Computed values

transition-state theory on optB88-vdW//r²SCAN+rVV10 predicts that MoF6 adsorbed on Ru(0001) surface covered by a quarter monolayer of oxygen on hcp sites in a (2×2) pattern (at a gas pressure of 10 Pa, in a 1.01 nm² simulation cell) (remark: not checked against measurements) has a lg θeq for molecular adsorption at 250 °C, with no reactions considered of -5.7.

ωB97X-D3(BJ) predicts that gaseous CHF2I (name: difluoroiodomethane) has a ZPVE of 0.613 eV, a min. harmonic vib. freq. of 280 1/cm and a maximum harmonic wavenumber ν̃_max of 3151 1/cm.